DFT results

r²SCAN+rVV10 run on Mg3NF3 (space group Pm-3m, #221) finished: formation energy per atom = -2.85 eV per atom
r²SCAN run on TaPd9Sn2 intermetallic (space group P4/mmm, #123) finished: atomic volume = 15.8 Å³ per atom
r²SCAN+rVV10 run on SrCoOSe (space group P63mc, #186) finished: highest magnetic moment on any atom = 2.16 μ_B, magnetization = 0.00 T, energy of the lowest non-ferromagnetic order relative to the ferromagnetic state = -30 meV per magnetic atom
r²SCAN run on Cu2GaGePS3 (space group Cm, #8) finished: formation energy per atom = -0.49 eV per atom
G₀W₀@r²SCAN, before the exciton run on K3I2Br (space group P-3m1) finished: computed Eg (G0W0, no excitonic correction) = 6.50 eV
r²SCAN, against HSE06's band edges run on tetragonal SrHfO3 (space group I4/mcm), Tm on Hf's site finished: acceptor charge transition level referenced to the VBM = 0.86 eV, distance of the deepest charge transition level from the closer band edge = 0.86 eV
r²SCAN run on Co11PdGa24 intermetallic (space group I4/mmm, #139), Pd at infinite dilution (remark: with the Pd on Ga) finished: dissolution energy of the dopant = -0.41 eV, E_sol(dopant) at the solubility limit = 0.67 eV, change in supercell volume induced by a single dopant atom = 2.2 Å³
r²SCAN+U run on rubidium iron oxide (Rb3FeO3) (space group C2/m, #12), (11-1) surface finished: E_ads(NH3) on a metal or metalloid ion = -0.68 eV
r²SCANh run on scandium aluminum nitride (ScAl3N4) (space group Amm2, #38) finished: computed bandgap energy = 4.11 eV
HSE run on K16PbSi7Se8S16 (space group Cm, #8) finished: computed bandgap energy = 2.27 eV
GGA-PBEsol run on Mg2Ir5SiB2 (space group P4/mbm), interstitial H finished: binding energy (BE) of one additional H atom = -0.57 eV, lattice volume expansion due to a single hydrogen interstitial = 2.9 Å³, change in total magnetization of the cell upon insertion of one H atom = 0.00 μ_B
r²SCAN+rVV10 run on CaIn3 (space group P63/mmc) finished: computed bandgap energy = 0.00 eV
HSE run on LiScTeSe (space group P3m1) finished: computed bandgap energy = 1.82 eV
r²SCAN run on 312 MAX phase Ti3SnC2(10-10) surface finished: γ_surf = 1.86 J m⁻²
the study of a defect (r²SCAN, against HSE06's band edges) run on Ag3SbS4 (space group Pmn21, #31), Cu in an interstitial position finished: E_form (mid-gap Fermi level, growth conditions favoring the defect) = 0.72 eV, interstitial formation energy at mid-gap (elemental reference) = 0.12 eV
r²SCAN run on lanthanum tantalum oxynitride (space group P1, #1) finished: bulk modulus = 200 GPa
r²SCAN run on Ba8SrAu4TaO16 (space group P1) (remark: the magnetic order is undecided) finished: highest magnetic moment on any atom = 0.27 μ_B, magnetization = 0.02 T
G₀W₀@r²SCAN (with r²SCAN's spin-orbit coupling added) run on ZnAl2S4 (space group I-4) finished: computed minimum direct band gap (G0W0+SOC) = 4.96 eV, computed G0W0+SOC direct–fundamental gap difference = 0.00 eV
HSEsol run on Cu2GaBO4 (space group I-4) finished: formation energy per atom = -1.53 eV per atom
r²SCAN run on indium aluminum oxide (InAlO2) (space group R-3m, #166), O interstitial finished: binding energy (BE) of one additional O atom = 0.43 eV, lattice volume expansion due to a single oxygen interstitial = 10.6 Å³, change in total magnetization of the cell upon insertion of one O atom = 0.00 μ_B
r²SCAN+rVV10 run on barium copper selenide (BaCu2Se2) (space group Pnma, #62) finished: mass per unit volume = 6.59 g/cm3, energy relative to competing phases = -6 meV/atom, cohesion energy = 4.24 eV per atom
r²SCAN run on MnCo2Ga4 (space group P4/mmm), (101) surface finished: γ_surf = 1.50 J m⁻²
r²SCAN+rVV10 run on BaZnOTe (space group P63mc), (11-20) surface finished: γ_surf = 0.55 J m⁻²
r²SCAN+rVV10 run on sodium protactinium oxide (NaPaO3) (space group Pm-3m, #221), (310) surface (remark: perhaps lowered by a distortion) finished: γ_surf = 1.08 J m⁻²
RPBE run on Mn3Co4Al intermetallic (space group I4/mmm, #139), (100) surface, slab: large finished: RPBE adsorption energy of H = -0.69 eV, RPBE adsorption energy of S = -2.46 eV, DFT-RPBE ΔΔE_ads(H − S) = 1.76 eV
r²SCAN+rVV10 run on calcium niobium oxide (CaNb3O6) (space group Immm, #71) finished: mass per unit volume = 5.70 g/cm3, energy relative to competing phases = 9 meV/atom, cohesion energy = 6.89 eV per atom
GGA-PBEsol run on MgGa2Al intermetallic (space group Pnma, #62) finished: bulk modulus = 63 GPa
r²SCAN run on cerium platinum silicide (CePtSi) (space group I41md, #109), neutral Pt monovacancy, Pt-rich finished: formation energy E_f = 3.03 eV
r²SCAN+rVV10 run on Ti2Ni3Ir3 intermetallic (space group Pmmm, #47) finished: elongation of the crystal's equilibrium form = 1.03, flatness of the Wulff construction = 1.01, mean specific surface energy of the Wulff polyhedron = 3.091 J m⁻², formation energy ΔEf for a 5 nm crystallite = -0.310 eV per atom, Wulff shape sphericity Ψ = 0.95
r²SCAN run on Cd2GeTe4 (space group I-4, #82) finished: elastic shear modulus = 15 GPa, Young's modulus of elasticity = 38 GPa
LDA run on C54 TiGe2 (space group Fddd), (111) surface finished: work function Φ = 4.59 eV
r²SCAN+rVV10 run on calcium aluminum arsenide (Ca3AlAs3) (space group Pnma, #62) finished: elastic shear modulus = 34 GPa, Young's modulus of elasticity = 85 GPa